{"formula": "4H-SiC", "case": "aluminum on the silicon site neighboring the fluorine interstitial (Al_Si–F_i), 4H polytype, charge -1, spin 1/2, on the hexagonal site of Si, about C1 symmetry, nucleus: Si with 4 C at 1.83 to 1.89 Å, 1.83 Å from the atom with the most spin, mean of 2 alike", "xc": "r²SCAN on HSE06 geometries", "remark": "this charge is never the stable one; the isotropic part lacks core polarization", "²⁹Si a_iso [MHz]": 28.3, "silicon-29 dipolar hyperfine coupling constant (A∥ − A_iso)/2 [MHz]": -1.11}
{"formula": "diamond cubic Si", "sg": "Fd-3m", "case": "Au on Si's site next to interstitial vanadium (V, which isn't a vacancy), charge +1, spin 1/2, about C2v symmetry, nucleus: Si with 4 Si at 2.33 to 2.42 Å and 1 V at 2.47 Å, 2.47 Å from the atom with the most spin, mean of 2 alike", "xc": "PBEsol on HSE06 geometries", "remark": "the ground state is unsure; may be spin-contaminated; rough, as it's sensitive to the k-mesh; the isotropic part lacks core polarization", "²⁹Si a_iso [MHz]": 8.96, "silicon-29 dipolar hyperfine coupling constant (A∥ − A_iso)/2 [MHz]": 1.85}